With r2SCAN, we obtain for Au4 Cu4 Ga1 in I4/mmm a calculated energy gap including spin-orbit interaction of 0.00 eV.